First-principles data

- W substituting for Cu at the (211) twin boundary in θ-CuAl2, substituting for Cu 0.7 Å from the boundary plane, one solute atom per 0.74 nm²: r2SCAN (remark: not checked against measurements) energy change on moving the solute from a substitutional site in bulk CuAl$_{2}$ to the segregation site -0.40 eV
- Ru substituting for Cu at the coincidence interface of Al-terminated θ-CuAl$_{2}$(001) with TiN(001), substitutional on Cu (2.2 Å from the interface plane, one solute per 0.72 nm²), 1:4 commensurate cells, misorientation 0°, TiN strains 0.3% and 0.3%: r2SCAN (remark: not checked against measurements; an idealized interface, with no sites tried inside the TiN) energy change on moving the solute from a substitutional site in bulk CuAl$_{2}$ to the segregation site -0.92 eV